Calculated properties

Formula  Space group  Case  Theory  Result
CdZn7S6Te2  P3m1  +1.5% biaxial strain in (11-20), no Poisson relaxation  DFT (PBEsol)  mean nearest-neighbour (NN) spacing 2.389 angstrom; minimum first-shell coordination distance d_min of Zn 2.325 angstrom; maximum distance from Zn to its first-shell neighbors 2.655 angstrom
WMoS4  -  two-dimensional (2D) nanosheet, ΔL/L_0 = +3% along the in-plane direction orthogonal to a shortest lattice vector, other dimensions clamped  DFT (PBEsol)  mean nearest-neighbour (NN) spacing 2.399 angstrom; thickness t measured between outermost atomic centres 3.094 angstrom; minimum first-shell coordination distance d_min of W 2.401 angstrom; maximum distance from W to its first-shell neighbors 2.413 angstrom